DFT results

crystal, theory, nearest-neighbour distance to Ru at the saddle point for the most facile hop [angstrom], zTS − z_top(clean) for the lowest-barrier hop [angstrom], QTAIM (Bader) charge at the saddle point of the lowest-barrier hop [e], "abs(μ_spin) on the adatom (Hirshfeld, easiest-hop saddle) [μB]"
lone Rh ad-atom on Ru(0001), r2SCAN+rVV10, 2.41, 1.95, -0.13, 0.93